Calculated properties

According to r2SCAN+rVV10, the reaction MoCl5 → MoCl4* + Cl* (opening one of the surface's Si-Ge bonds) on Si0.5Ge0.5(100), with OH on each dimer's Si and H on its Ge, on alternate sides of the row (1.22 nm² cell) (remark: one random arrangement of the alloy) has a d_TS(Mo–Ge) of the bond formed in the reaction of 3.03 angstrom, a d_TS(Cl–Si) of the bond formed in the reaction of 2.36 angstrom, a Mo–Cl separation at the saddle point for the bond that breaks of 2.62 angstrom, a Ge–Si separation at the saddle point for the bond that breaks of 3.10 angstrom and a lower limit on the imaginary-mode wavenumber at the TS of 81 cm^-1.